{"compound": "a single Nb adatom at a B step (with a triangular microfacet) of Cu(111)", "method": "transition-state theory on RPBE with r²SCAN+rVV10's prefactor", "remark": "the same calculation in r2SCAN+rVV10 missed its lab check on barriers; the adatom is metastable, as it's lower once it enters or rearranges the surface; functionals disagree on its spin; the prefactor is assumed, and may be tenfold off; only a scale, as the barrier is under 3 kT", "step-down rate per path via exchange with a step-edge atom at 25 °C [s⁻¹]": 1e+12, "step-down rate per path via exchange with a step-edge atom at 100 °C [s⁻¹]": 1.1e+12, "step-down rate per path via exchange with a step-edge atom at 250 °C [s⁻¹]": 1.1e+12, "step-down rate per path via exchange with a step-edge atom at 400 °C [s⁻¹]": 1.2e+12}
{"compound": "single Sn adatom at an A step (with a square microfacet) of Zn(0001)", "method": "transition-state theory on RPBE with r²SCAN+rVV10's prefactor", "remark": "the same calculation in r2SCAN+rVV10 missed its lab check on barriers; the prefactor is assumed, and may be tenfold off; only a scale, as the barrier is under 3 kT", "step-down rate per path via exchange with a step-edge atom at 25 °C [s⁻¹]": 2.1e+12, "step-down rate per path via exchange with a step-edge atom at 100 °C [s⁻¹]": 2.1e+12, "step-down rate per path via exchange with a step-edge atom at 250 °C [s⁻¹]": 2.1e+12, "step-down rate per path via exchange with a step-edge atom at 400 °C [s⁻¹]": 2.1e+12}
{"compound": "a single Au adatom at a close-packed step of Ni(100)", "method": "transition-state theory on r²SCAN+rVV10 with RPBE's prefactor", "remark": "this method missed its lab check on barriers; the prefactor is assumed, and may be tenfold off", "step-down rate per path via exchange with a step-edge atom at 25 °C [s⁻¹]": 2.7e-06, "step-down rate per path via exchange with a step-edge atom at 100 °C [s⁻¹]": 0.010, "step-down rate per path via exchange with a step-edge atom at 250 °C [s⁻¹]": 120, "step-down rate per path via exchange with a step-edge atom at 400 °C [s⁻¹]": 22000}
{"compound": "a single Rh adatom at a B step (with a triangular microfacet), with In in every second site of its edge, of Rh(111)", "method": "transition-state theory on PBEsol", "remark": "the same calculation in r2SCAN+rVV10 missed its lab check on barriers; the adatom is metastable, as it's lower once it enters or rearranges the surface; the added element's arrangement is assumed; the prefactor is assumed, and may be tenfold off", "step-down rate per path via exchange with a step-edge atom at 25 °C [s⁻¹]": 1.4e+08, "step-down rate per path via exchange with a step-edge atom at 100 °C [s⁻¹]": 9.7e+08, "step-down rate per path via exchange with a step-edge atom at 250 °C [s⁻¹]": 8.8e+09, "step-down rate per path via exchange with a step-edge atom at 400 °C [s⁻¹]": 3e+10}
{"compound": "single hafnium adatom at a close-packed step of Pt(100)", "method": "transition-state theory on r²SCAN+rVV10", "remark": "this method missed its lab check on barriers; the adatom is metastable, as it's lower once it enters or rearranges the surface; the program warned about an electronic state; the prefactor is assumed, and may be tenfold off", "step-down rate per path via exchange with a step-edge atom at 25 °C [s⁻¹]": 22000, "step-down rate per path via exchange with a step-edge atom at 100 °C [s⁻¹]": 910000, "step-down rate per path via exchange with a step-edge atom at 250 °C [s⁻¹]": 6.3e+07, "step-down rate per path via exchange with a step-edge atom at 400 °C [s⁻¹]": 6.6e+08}
{"compound": "a single Cr adatom at an A step (with a square microfacet) of Ru(0001)", "method": "transition-state theory on r²SCAN+rVV10 with PBEsol's prefactor", "remark": "this method missed its lab check on barriers; functionals disagree on its spin; the slab's magnetism may be an artefact; the prefactor is assumed, and may be tenfold off", "step-down rate per path via exchange with a step-edge atom at 25 °C [s⁻¹]": 19, "step-down rate per path via exchange with a step-edge atom at 100 °C [s⁻¹]": 4400, "step-down rate per path via exchange with a step-edge atom at 250 °C [s⁻¹]": 2.1e+06, "step-down rate per path via exchange with a step-edge atom at 400 °C [s⁻¹]": 6.6e+07}
{"compound": "one adsorbed copper atom at a step with a triangular microfacet (B type) on the (0001) surface of titanium", "method": "transition-state theory on PBEsol", "remark": "the same calculation in r2SCAN+rVV10 missed its lab check on barriers; the prefactor is assumed, and may be tenfold off", "step-down rate per path via exchange with a step-edge atom at 25 °C [s⁻¹]": 1.1e+08, "step-down rate per path via exchange with a step-edge atom at 100 °C [s⁻¹]": 7.5e+08, "step-down rate per path via exchange with a step-edge atom at 250 °C [s⁻¹]": 6.9e+09, "step-down rate per path via exchange with a step-edge atom at 400 °C [s⁻¹]": 2.3e+10}
{"compound": "a single Bi adatom at an A step (with a square microfacet) of Ag(111)", "method": "transition-state theory on r²SCAN+rVV10", "remark": "this method missed its lab check on barriers; the prefactor is assumed, and may be tenfold off", "step-down rate per path via exchange with a step-edge atom at 25 °C [s⁻¹]": 3.2e+10}